Relaxed structures from a DFT study of O on P's site at the P core of the 30° Shockley partial in InP (F-43m)

They can include metastable forms and reference structures, such as a clean host or a free molecule. Learned potentials proposed many of the starting structures, and made any amorphous part.

The defect in the dipole's cell (In288OP287, charge -1), relaxed in r2SCAN:
576
Lattice="22.3452 -20.4671 0.9988 21.172 20.4671 -0.9253 0 0 16.707" pbc="T T T"
P 13.011 9.786 -0.406
In 27.57 7.266 -0.252
In 15.437 10.629 -0.273
In 29.96 10.755 -0.337
P 17.885 6.363 -0.229
P 25.164 6.397 -0.192
In 20.303 7.215 -0.19
P 20.289 9.776 -0.202
P 27.563 9.834 -0.249
In 22.702 10.632 -0.195
P 15.47 13.192 -0.244
P 22.716 13.191 -0.15
In 17.894 14.042 -0.163
In 25.124 14.055 -0.186
In 25.224 3.836 -0.135
P 17.967 16.6 -0.065
P 25.182 16.608 -0.089
In 22.936 0.419 0.019
In 20.393 17.467 -0.038
P 13.288 -0.518 0.057
In 27.994 -2.98 0.232
P 30.531 -7.235 0.39
In 11.193 -6.159 0.372
P 32.974 -3.742 0.37
In 32.95 -6.324 0.484
P 8.815 -7.139 0.632
In 6.412 -2.961 0.782
In 35.415 -2.927 0.856
P 6.521 -0.415 0.915
In 4.155 0.444 0.981
P 42.944 -0.442 1.131
In 40.556 0.425 1.187
P 35.614 -0.393 1.289
P 4.427 2.991 1.257
In 6.895 3.777 1.331
P 6.937 6.352 1.435
In 35.924 3.896 1.522
P 35.969 6.45 1.558
In 9.368 7.188 1.613
P 11.87 2.879 1.73
P 33.519 3.136 1.692
In 31.149 7.321 1.701
P 31.132 9.874 1.733
In 11.797 10.666 1.664
P 9.833 -0.704 1.772
In 14.271 3.791 1.84
P 14.239 6.359 1.76
P 28.769 6.406 1.829
In 16.66 7.213 1.847
P 16.655 9.776 1.824
In 26.317 10.635 1.844
P 19.168 2.965 1.946
In 28.827 3.842 1.888
P 21.523 6.371 1.903
In 23.935 7.223 1.894
P 23.91 9.78 1.889
In 19.074 10.629 1.884
P 19.098 13.189 1.927
P 26.312 13.188 1.891
In 21.515 14.048 1.945
P 31.262 -0.452 1.977
P 26.429 2.977 1.956
In 21.583 3.813 1.963
P 21.58 16.606 2.045
In 23.996 17.48 2.014
P 16.874 -0.43 2.13
P 24.174 -0.442 2.101
In 19.289 0.412 2.101
In 26.573 0.42 2.067
P 21.92 -3.839 2.247
In 16.986 -2.979 2.23
In 12.076 0.335 2.156
P 19.528 -17.482 2.304
In 21.939 -16.622 2.261
P 22.01 -14.062 2.339
In 24.428 -13.214 2.349
P 19.585 -7.237 2.34
In 21.996 -6.393 2.328
P 14.551 -3.832 2.301
In 24.335 -2.994 2.262
In 33.503 0.668 2.334
In 17.203 -13.189 2.395
P 24.45 -10.654 2.371
P 17.205 -10.634 2.415
In 19.614 -9.793 2.369
In 26.875 -9.818 2.419
P 26.861 -7.256 2.38
In 14.736 -6.378 2.422
P 29.232 -3.841 2.352
In 31.651 -2.951 2.393
In 12.344 -9.699 2.511
P 12.294 -7.109 2.502
In 29.282 -6.4 2.458
P 31.732 -10.697 2.561
P 34.165 -7.222 2.601
In 7.542 -6.435 2.748
In 36.599 -6.4 2.832
P 7.474 -3.897 2.889
P 36.659 -3.839 2.927
In 39.108 -3.009 3.03
In 9.728 -2.807 2.992
In 7.867 0.369 3.004
P 3.012 -0.43 3.098
In 0.614 0.43 3.167
P 39.362 -0.46 3.255
In 36.973 0.375 3.36
P 8.126 2.908 3.441
P 37.096 2.961 3.571
In 34.761 7.317 3.641
P 10.585 6.299 3.731
In 10.58 3.708 3.752
In 32.378 4.003 3.804
P 32.342 6.535 3.792
In 13 7.201 3.83
P 13.009 9.779 3.772
In 29.92 10.658 3.847
P 17.886 6.37 3.949
In 27.553 7.238 3.921
P 27.52 9.793 3.927
In 15.433 10.632 3.902
P 15.46 13.198 3.932
P 15.52 2.965 3.966
P 30.035 2.977 3.962
In 17.943 3.812 4.022
In 25.211 3.82 4.035
P 25.149 6.377 3.98
In 20.305 7.218 3.986
P 20.288 9.777 3.973
In 22.702 10.63 3.981
P 22.713 13.188 4.026
In 17.886 14.042 4.018
In 25.123 14.047 3.999
In 30.121 0.394 4.103
P 22.808 2.965 4.057
P 17.951 16.601 4.125
P 25.136 16.605 4.112
In 20.376 17.468 4.143
P 27.732 -0.451 4.19
P 20.553 -0.439 4.173
In 15.646 0.419 4.218
In 22.953 0.412 4.171
P 23.139 -17.476 4.345
In 25.566 -16.622 4.347
P 18.255 -3.834 4.31
In 20.671 -2.991 4.308
In 18.318 -16.63 4.4
P 25.636 -14.062 4.44
In 20.801 -13.212 4.431
P 23.212 -7.246 4.423
In 18.367 -6.385 4.419
P 25.563 -3.851 4.366
In 27.982 -2.995 4.413
P 13.22 -0.427 4.352
P 18.392 -14.066 4.469
In 28.068 -13.23 4.507
P 20.818 -10.652 4.454
P 28.097 -10.661 4.52
In 15.993 -9.79 4.504
In 23.233 -9.804 4.454
P 15.964 -7.238 4.482
In 25.632 -6.408 4.456
P 32.988 -3.73 4.544
In 13.472 -2.961 4.456
P 13.573 -10.593 4.567
In 30.524 -9.806 4.629
P 30.535 -7.229 4.566
In 11.107 -6.392 4.669
In 32.954 -6.316 4.659
P 8.725 -7.261 4.828
P 11.09 -3.82 4.816
In 6.356 -2.996 5.022
In 35.455 -2.969 5.026
P 6.665 -0.446 5.132
In 33.585 0.662 5.132
In 4.251 0.432 5.187
P 42.898 -0.439 5.303
In 40.504 0.427 5.38
P 4.436 2.987 5.437
P 35.827 -0.468 5.49
In 6.884 3.807 5.508
P 6.934 6.373 5.605
In 35.947 3.908 5.667
P 35.97 6.46 5.712
In 9.368 7.195 5.79
In 11.797 10.669 5.839
P 11.834 2.878 5.932
P 33.56 3.114 5.861
P 14.229 6.353 5.944
In 31.137 7.3 5.907
P 31.129 9.841 5.922
In 14.266 3.784 6.031
In 28.811 3.832 6.03
P 28.755 6.391 6.003
In 16.654 7.211 6.025
P 16.65 9.774 5.999
In 26.31 10.621 6.028
P 19.191 2.974 6.12
P 26.416 2.968 6.127
In 21.601 3.819 6.14
P 21.527 6.374 6.079
In 23.938 7.22 6.069
P 23.903 9.775 6.067
In 19.072 10.624 6.06
P 19.096 13.183 6.101
P 26.296 13.174 6.08
In 21.511 14.043 6.123
P 31.464 -0.379 6.18
P 21.56 16.601 6.225
In 23.964 17.482 6.219
P 16.974 -0.44 6.253
P 24.144 -0.449 6.28
In 19.363 0.424 6.251
In 26.534 0.413 6.262
In 21.928 -16.62 6.438
P 21.906 -3.84 6.408
In 17.1 -2.99 6.425
In 24.323 -3 6.432
P 19.514 -17.48 6.48
P 22.004 -14.06 6.516
In 24.423 -13.208 6.525
P 24.45 -10.647 6.547
In 19.61 -9.791 6.54
P 19.579 -7.236 6.509
In 21.991 -6.394 6.502
P 14.713 -3.864 6.497
P 29.256 -3.817 6.526
In 12.09 0.386 6.55
In 17.206 -13.188 6.565
P 17.201 -10.635 6.585
In 26.876 -9.81 6.6
P 26.869 -7.245 6.558
In 14.762 -6.414 6.58
In 29.292 -6.382 6.633
In 31.679 -2.906 6.568
P 31.732 -10.693 6.737
In 12.379 -9.831 6.694
P 12.369 -7.288 6.685
P 34.163 -7.221 6.777
In 7.522 -6.449 6.943
In 36.597 -6.403 7.02
In 9.91 -3.107 7.021
P 7.513 -3.908 7.073
P 36.648 -3.844 7.133
In 39.088 -2.991 7.219
P 2.988 -0.426 7.246
In 0.598 0.436 7.311
In 7.662 0.433 7.339
P 39.299 -0.436 7.463
In 36.91 0.464 7.606
P 8.089 2.957 7.624
P 9.931 -0.631 7.798
P 37.089 3.023 7.759
In 34.766 7.26 7.83
P 10.577 6.314 7.912
P 13.008 9.786 7.949
In 10.565 3.729 7.96
In 32.359 3.902 7.956
P 32.351 6.454 7.964
In 12.997 7.21 8.011
In 29.912 10.646 8.025
P 15.559 2.972 8.136
P 29.993 2.998 8.13
P 17.898 6.387 8.125
In 27.551 7.221 8.102
P 27.517 9.776 8.107
In 15.436 10.629 8.081
P 15.467 13.192 8.11
In 30.169 0.45 8.211
P 22.817 2.968 8.239
In 17.97 3.833 8.193
In 25.221 3.82 8.216
P 25.146 6.375 8.16
In 20.315 7.227 8.163
P 20.288 9.783 8.152
In 22.701 10.631 8.16
P 22.704 13.187 8.208
In 17.891 14.042 8.192
In 25.111 14.042 8.183
P 27.775 -0.437 8.339
P 17.961 16.599 8.294
P 25.137 16.594 8.287
In 20.385 17.468 8.333
P 20.559 -0.435 8.364
In 15.861 0.436 8.358
In 22.955 0.414 8.362
P 23.133 -17.473 8.519
In 25.561 -16.618 8.527
P 18.313 -3.841 8.518
P 25.565 -3.842 8.539
In 20.713 -2.987 8.499
P 13.527 -0.49 8.458
In 18.326 -16.616 8.584
P 18.389 -14.055 8.648
P 25.633 -14.059 8.613
In 20.799 -13.204 8.609
P 20.815 -10.644 8.629
In 23.232 -9.799 8.631
P 23.212 -7.24 8.598
In 18.375 -6.395 8.602
In 25.634 -6.401 8.632
In 13.553 -3.042 8.613
In 27.987 -2.983 8.581
In 28.068 -13.235 8.693
P 28.095 -10.666 8.699
In 15.994 -9.807 8.686
P 15.973 -7.254 8.662
P 30.53 -7.23 8.744
P 32.974 -3.739 8.723
P 13.59 -10.659 8.774
In 30.521 -9.807 8.806
In 11.18 -6.569 8.822
In 32.95 -6.322 8.837
P 11.242 -4.06 8.909
P 8.743 -7.283 9
In 6.357 -2.992 9.183
In 35.415 -2.923 9.207
P 6.415 -0.441 9.356
In 4.075 0.459 9.4
P 42.926 -0.44 9.47
In 40.541 0.429 9.53
P 35.615 -0.389 9.638
P 4.409 3 9.626
In 6.873 3.8 9.719
P 6.928 6.368 9.798
In 35.922 3.894 9.879
P 35.964 6.447 9.92
P 9.992 -0.65 10.05
P 33.516 3.134 10.048
In 9.363 7.198 9.977
In 11.796 10.67 10.018
P 11.901 2.91 10.079
P 14.25 6.379 10.116
In 31.144 7.283 10.061
P 31.135 9.825 10.091
In 14.307 3.818 10.197
In 28.823 3.824 10.244
P 28.76 6.383 10.185
In 16.672 7.228 10.204
In 23.942 7.229 10.249
P 16.659 9.787 10.18
P 23.912 9.784 10.244
In 19.079 10.634 10.241
In 26.319 10.636 10.202
P 26.322 13.19 10.249
P 31.259 -0.451 10.333
P 19.197 2.98 10.298
P 26.424 2.968 10.311
In 21.605 3.827 10.317
P 21.533 6.382 10.257
P 19.096 13.193 10.284
In 21.512 14.049 10.307
In 26.571 0.413 10.423
P 21.582 16.604 10.413
In 24.002 17.472 10.414
P 17.006 -0.435 10.476
P 24.171 -0.443 10.459
In 12.274 0.391 10.483
In 19.385 0.43 10.456
In 21.93 -16.616 10.617
P 21.924 -3.836 10.604
In 17.131 -2.986 10.613
In 24.338 -2.995 10.616
P 19.52 -17.478 10.658
P 22.002 -14.056 10.692
In 17.199 -13.194 10.75
In 24.422 -13.21 10.704
P 24.444 -10.649 10.724
In 19.611 -9.794 10.722
P 26.856 -7.254 10.736
P 19.587 -7.238 10.694
In 21.998 -6.392 10.682
P 14.755 -3.875 10.694
P 29.226 -3.84 10.705
In 31.647 -2.95 10.746
In 33.503 0.666 10.69
P 17.202 -10.641 10.771
In 26.871 -9.817 10.779
In 14.776 -6.424 10.762
In 29.278 -6.399 10.812
P 31.729 -10.69 10.916
In 12.392 -9.869 10.895
P 12.401 -7.338 10.896
In 10 -3.101 10.925
P 34.163 -7.219 10.954
In 7.552 -6.416 11.106
In 36.598 -6.399 11.186
P 7.585 -3.872 11.211
P 36.654 -3.838 11.28
In 39.101 -3.007 11.387
In 7.858 0.354 11.357
P 2.916 -0.436 11.471
In 0.545 0.439 11.525
P 39.358 -0.457 11.606
In 36.97 0.377 11.714
P 8.156 2.897 11.782
P 37.092 2.964 11.931
In 34.77 7.289 12.031
In 10.609 3.713 12.12
P 10.591 6.305 12.08
P 13.01 9.786 12.125
In 32.376 3.997 12.166
P 32.342 6.527 12.159
In 13.003 7.209 12.187
In 29.926 10.664 12.188
P 15.553 2.974 12.312
P 30.033 2.973 12.322
P 17.901 6.384 12.303
P 25.152 6.381 12.337
In 20.318 7.23 12.341
In 27.556 7.239 12.275
P 20.299 9.788 12.329
P 27.528 9.793 12.28
In 15.434 10.637 12.258
In 22.713 10.642 12.338
P 15.458 13.202 12.287
In 25.139 14.067 12.349
P 22.814 2.971 12.417
In 17.966 3.827 12.371
In 25.215 3.824 12.392
P 22.729 13.2 12.381
In 17.884 14.044 12.374
In 15.755 0.424 12.525
In 22.968 0.418 12.54
In 30.118 0.392 12.462
P 17.947 16.601 12.481
P 25.249 16.619 12.465
In 20.371 17.467 12.504
P 13.386 -0.458 12.611
P 27.729 -0.451 12.55
P 20.573 -0.434 12.559
P 23.124 -17.471 12.702
In 25.553 -16.613 12.719
P 18.311 -3.838 12.72
P 25.56 -3.848 12.727
In 13.52 -3.014 12.748
In 20.713 -2.986 12.689
In 18.312 -16.626 12.757
P 18.387 -14.062 12.829
P 25.63 -14.054 12.796
In 20.797 -13.208 12.788
P 20.813 -10.647 12.811
In 23.23 -9.801 12.81
P 15.989 -7.253 12.846
P 23.208 -7.242 12.782
In 18.386 -6.39 12.785
In 25.629 -6.406 12.813
In 27.979 -2.995 12.77
In 28.068 -13.237 12.883
P 28.096 -10.666 12.879
In 16.002 -9.801 12.871
P 30.533 -7.228 12.92
P 32.985 -3.73 12.897
P 13.594 -10.632 12.995
In 30.521 -9.805 12.986
In 11.177 -6.454 12.95
In 32.952 -6.316 13.014
P 11.174 -3.93 13.009
P 8.76 -7.261 13.167
In 6.506 -2.95 13.366
In 35.452 -2.969 13.381
P 6.58 -0.404 13.46
In 4.198 0.429 13.519
In 33.587 0.659 13.489
P 42.87 -0.44 13.672
In 40.484 0.428 13.741
P 35.83 -0.469 13.846
P 4.437 2.983 13.788
In 6.911 3.745 13.878
In 35.948 3.904 14.037
P 6.943 6.33 13.964
P 35.975 6.455 14.102
In 9.369 7.184 14.144
P 33.561 3.111 14.221
In 11.795 10.667 14.193
P 9.847 -0.735 14.325
P 11.881 2.899 14.262
P 14.245 6.365 14.293
In 31.14 7.323 14.265
P 31.133 9.87 14.277
In 14.285 3.797 14.374
In 28.814 3.844 14.388
P 21.532 6.379 14.435
P 28.761 6.406 14.36
In 16.664 7.219 14.378
In 23.943 7.229 14.426
P 16.658 9.781 14.353
P 23.918 9.785 14.422
In 19.078 10.63 14.414
In 26.326 10.638 14.38
P 26.322 13.19 14.425
P 31.464 -0.38 14.536
P 19.187 2.975 14.479
P 26.419 2.976 14.486
In 21.598 3.822 14.498
P 19.103 13.188 14.454
In 21.518 14.048 14.474
In 24.005 17.476 14.542
P 16.951 -0.434 14.636
In 19.344 0.424 14.627
In 26.535 0.42 14.624
P 21.588 16.604 14.569
P 24.146 -0.444 14.652
In 12.057 0.353 14.661
P 19.508 -17.479 14.836
In 21.921 -16.617 14.796
P 21.917 -3.837 14.795
In 17.082 -2.981 14.794
In 24.331 -2.995 14.801
P 22.002 -14.057 14.87
In 17.208 -13.185 14.931
In 24.42 -13.205 14.883
P 24.449 -10.645 14.901
In 19.614 -9.79 14.905
P 19.583 -7.234 14.883
P 26.869 -7.245 14.913
In 14.775 -6.398 14.921
In 21.994 -6.392 14.867
P 14.691 -3.856 14.857
P 29.256 -3.818 14.881
In 31.678 -2.906 14.924
P 17.205 -10.631 14.959
In 26.876 -9.809 14.956
In 29.292 -6.383 14.989
P 31.731 -10.7 15.09
In 12.37 -9.773 15.084
P 12.368 -7.217 15.063
P 34.161 -7.223 15.131
In 10.11 -3.074 15.227
In 7.542 -6.411 15.268
In 36.595 -6.404 15.375
P 7.677 -3.885 15.443
P 36.644 -3.845 15.487
In 39.085 -2.993 15.573
P 2.97 -0.431 15.591
In 7.961 0.315 15.62
In 0.591 0.436 15.67
P 39.3 -0.44 15.831
In 36.911 0.457 15.967
P 8.148 2.889 15.983
P 37.095 3.014 16.12
In 34.759 7.302 16.2
In 10.588 3.718 16.292
In 32.363 3.917 16.311
P 10.59 6.308 16.259
P 32.353 6.473 16.32
In 13.002 7.209 16.359
P 15.517 2.928 16.489
P 29.998 3.009 16.485
In 17.931 3.8 16.547
In 30.174 0.459 16.565
P 22.817 2.975 16.596
P 20.532 -0.431 16.74
P 27.782 -0.433 16.695
In 15.677 0.364 16.699
O 11.361 -4.021 16.75
P 23.137 -17.473 16.868
In 18.328 -16.618 16.942
In 25.568 -16.62 16.872
P 18.274 -3.831 16.896
P 25.574 -3.841 16.9
In 13.31 -3.087 16.872
In 20.685 -2.983 16.868
P 18.395 -14.057 17.007
P 25.637 -14.06 16.965
In 20.804 -13.206 16.967
In 28.076 -13.248 17.038
P 28.099 -10.675 17.049
P 20.822 -10.647 16.988
In 15.991 -9.778 17.049
In 23.237 -9.8 16.988
P 15.951 -7.225 17.035
P 23.218 -7.242 16.957
In 18.36 -6.386 16.966
In 25.637 -6.399 16.987
P 13.578 -10.605 17.158
In 30.523 -9.812 17.158
